DFT results

Calculations on orthorhombic Ni₈Co₂FeMn (Fmm2) with r2SCAN meta-GGA yield a calculated density of 8.854 g/cc, a mean nearest-neighbour (NN) spacing of 2.455 Å, a lattice parameter a of 4.994 Å, a b lattice parameter of 7.027 Å, a c-axis length of 14.93 Å and a mean bond length at the Fe site for 12-fold coordination of 2.503 Å.

With r2SCAN meta-GGA, we obtain for tetragonal ordered BeS₀.₅Se₀.₅ (I4̄2d) a calculated density of 3.392 g/cc, a mean nearest-neighbour (NN) spacing of 2.148 Å, a lattice parameter a of 5.019 Å, a c-axis length of 10.03 Å and an average Be-site bond length (4 nearest neighbors) of 2.174 Å.

Calculations on rhombohedral MnTi₃Nb₂ (R3̄m) with r2SCAN meta-GGA yield a calculated density of 6.577 g/cc, a mean nearest-neighbour (NN) spacing of 2.523 Å, a lattice parameter a of 5.480 Å, a c-axis length of 11.20 Å and an average Nb-site bond length (16 nearest neighbors) of 3.075 Å.

With r2SCAN meta-GGA, we obtain for rhombohedral FeCaF₆ (R3̄) (remark: doubtful: two programs disagree under PBEsol) a calculated density of 3.103 g/cc, a lattice parameter a of 5.211 Å and a c-axis length of 14.33 Å.

Calculations on orthorhombic GaInTe₃ (Cmc2₁) with r2SCAN+D3(BJ) yield a calculated density of 5.848 g/cc, a mean nearest-neighbour (NN) spacing of 2.674 Å, a lattice parameter a of 4.233 Å, a b lattice parameter of 21.86 Å, a c-axis length of 6.962 Å and a nearest-neighbor distance averaged over Te atoms of 2.631 Å.

With r2SCAN meta-GGA, we obtain for monoclinic ordered Si₀.₂₅Ge₀.₇₅O₂ (P2/m) a calculated density of 5.804 g/cc, a mean nearest-neighbour (NN) spacing of 1.833 Å, a lattice parameter a of 4.350 Å, a b lattice parameter of 2.821 Å, a c-axis length of 8.720 Å and a conventional unit cell angle β of 90.36 deg.

Calculations on rhombohedral Be₃Cd₂S₃Se₂ (R3m) with HSE06 hybrid DFT yield a calculated density of 4.312 g/cc, a mean nearest-neighbour (NN) spacing of 2.241 Å, a lattice parameter a of 3.742 Å, a c-axis length of 48.20 Å and an average Be-site bond length (4 nearest neighbors) of 2.225 Å.

Calculations on CoNiAgIr (Pmm2) with r2SCAN meta-GGA yield a calculated density of 12.66 g/cc, a mean nearest-neighbour (NN) spacing of 2.549 Å, a lattice parameter a of 2.709 Å, a b lattice parameter of 4.216 Å, a c-axis length of 4.796 Å and an average Ir-site bond length (12 nearest neighbors) of 2.656 Å.

Calculations on rhombohedral InKLi₂Cl₆ (R3̄) with r2SCAN meta-GGA yield a calculated density of 2.378 g/cc, a mean nearest-neighbour (NN) spacing of 2.586 Å, a lattice parameter a of 6.415 Å, a c-axis length of 22.36 Å and an average K-site bond length (6 nearest neighbors) of 3.163 Å.

Calculations on Sc4HfTiIn6 (I4/mmm) with r2SCAN meta-GGA yield a calculated density of 7.024 g/cc, a mean nearest-neighbour (NN) spacing of 3.105 Å, a lattice parameter a of 4.431 Å, a c-axis length of 26.38 Å, a mean bond length at the Hf site for 12-fold coordination of 3.098 Å and a mean bond length at the Ti site for 12-fold coordination of 3.098 Å.

With r2SCAN meta-GGA, we obtain for orthorhombic Zn₅CdS₆ (Pmm2) a calculated density of 4.277 g/cc, a mean nearest-neighbour (NN) spacing of 2.350 Å, a lattice parameter a of 3.855 Å, a b lattice parameter of 11.63 Å, a c-axis length of 5.470 Å and an average S-site bond length (4 nearest neighbors) of 2.370 Å.

With r2SCAN meta-GGA, we obtain for Zn2SeTe (I-42d) a calculated density of 5.490 g/cc, a mean nearest-neighbour (NN) spacing of 2.511 Å, a lattice parameter a of 5.889 Å, a c-axis length of 11.77 Å and a minimum nearest-neighbour distance for Zn of 2.471 Å.

Calculations on trigonal Ga₅InP₃Sb₃ (P3m1) with r2SCAN meta-GGA yield a calculated density of 5.032 g/cc, a mean nearest-neighbour (NN) spacing of 2.492 Å, a lattice parameter a of 4.127 Å, a c-axis length of 20.62 Å and an average Sb-site bond length (4 nearest neighbors) of 2.630 Å.

Calculations on SnGe7 (I-42m) with DFT (PBEsol) yield a calculated density of 6.673 g/cc, a mean nearest-neighbour (NN) spacing of 2.649 Å, a lattice parameter a of 7.338 Å, a mean bond length at the Sn site for 6-fold coordination of 2.855 Å and a mean bond length at the Ge site for 6-fold coordination of 2.753 Å.

Calculations on orthorhombic AuKH₂ (Immm) with DFT (PBEsol) yield a calculated density of 5.327 g/cc, a mean nearest-neighbour (NN) spacing of 2.129 Å, a lattice parameter a of 5.238 Å, a b lattice parameter of 5.716 Å, a c-axis length of 9.914 Å and an average Au-site bond length (4 nearest neighbors) of 1.876 Å.

With r2SCAN meta-GGA, we obtain for orthorhombic ZrNb₂C₃ (Immm) a calculated density of 7.348 g/cc, a mean nearest-neighbour (NN) spacing of 2.259 Å, a lattice parameter a of 3.218 Å, a b lattice parameter of 4.557 Å, a c-axis length of 9.651 Å and an average Zr-site bond length (6 nearest neighbors) of 2.297 Å.